Computed values

At the r2SCAN+rVV10 level, the reaction OH* + FC6H4NH2 → C6H5FN* + H2O on methylated amorphous SiO2 with 2.8 Si-CH3/nm² and 1.4 OH/nm² (model of SiOCH) (slab cell with a surface area of 1.45 nm²) (remark: one patch of a glass that a learned potential made; the slab may have a lower form) shows an atoms-in-molecules (AIM) charge of the reacting Si atom at the transition state of 3.32 e, an atoms-in-molecules (AIM) charge of the reacting O atom at the transition state of -1.29 e, an atoms-in-molecules (AIM) charge of the reacting N atom at the transition state of -1.46 e and an atoms-in-molecules (AIM) charge of the reacting H atom at the transition state of 0.57 e.